| formula | system | method | remark | initial-state O 1s binding-energy shift (relative to its element's mean in the defect-free film) [eV] | initial-state O 1s binding-energy shift (relative to the same atom without the defect) [eV] |
|---|---|---|---|---|---|
| non-crystalline InGaZnO4 | O atom (bonded to 1 Ga and 2 Zn; 2.86 Å from the defect) at an O vacancy holding one H (charge -1; as H on metal; the missing O was bonded to 1 In, 1 Ga and 1 Zn; nearest metals Ga at 1.4 Å, In at 1.7 Å, Zn at 2.2 Å, Zn at 3.3 Å and In at 3.5 Å) | r2SCAN | not checked against measurements; a learned potential made the glass; metals trap two of the electrons, and in HSE06 such forms are almost never as stable as charge +1; without the cell's charged background, about 0.2 eV higher per unit of positive charge; with the core hole its sign may differ | -0.20 | 0.01 |